Calculated properties

DD-r2SCAN predicts that the (Au_{Si}–Cᵢ) defect complex in silicon (Si) (μ_tot(q = -1) = 0 μB, μ_tot(q = -2) = 1 μB) (remark: the same atoms are lower as another defect; the spin is unsure; may be a broken-symmetry spin state) has a mass-weighted displacement ΔQ between charge states -1 and -2 of 1.31 amu^½ Å and a largest shift in atomic position between the relaxed -1 and -2 charge states of 0.08 Å.
DD-r2SCAN predicts that the (As_{N}–As_{N}) defect complex in gallium nitride (GaN) (μ_tot(q = +2) = 0 μB, μ_tot(q = +1) = 1 μB) has a mass-weighted displacement ΔQ between charge states +2 and +1 of 3.91 amu^½ Å and a largest shift in atomic position between the relaxed +2 and +1 charge states of 0.26 Å.